Compound; Space group; experiment; Method; Rigidity modulus [GPa]; E-modulus [GPa]; Poisson's ratio ν; Theoretical density [g cm⁻³]; B [GPa]; Universal anisotropy index A^U
TlSe-type TlInS2; I4/mcm; -; r²SCAN+rVV10; 16.5; 42.7; 0.30; 6.29; 34.0; 1.1
hexagonal Ca₃Ga₃NiSi₂; P-62m; -; r2SCAN meta-GGA; 50.0; 121; 0.21; 4.26; 69.2; 0.29
orthorhombic B₂GdOs; Pnma; -; r2SCAN meta-GGA; 131; 324; 0.24; 12.1; 209; 0.14
tetragonal CuIr₂Rh₉; P4/mmm; -; r2SCAN meta-GGA; 151; 385; 0.27; 13.9; 283; 0.25
ZnNb6S8; P-3; -; r2SCAN meta-GGA; 61.9; 152; 0.23; 5.38; 91.5; 0.21
elpasolite CuF₆K₂Na; -; -; r2SCAN meta-GGA; 30.8; 77.2; 0.25; 3.37; 52.3; 0.34
Ca2PdAu3; Pmm2; -; r2SCAN meta-GGA; 15.5; 43.1; 0.39; 9.73; 53.5; 2.2
orthorhombic GeNiTi; Pnma; density 7.11 g/cm³ (NiTiSi type, 293 K, X-ray density, X-ray diffraction); r2SCAN meta-GGA; 92.0; 234; 0.27; 7.23; 171; 0.18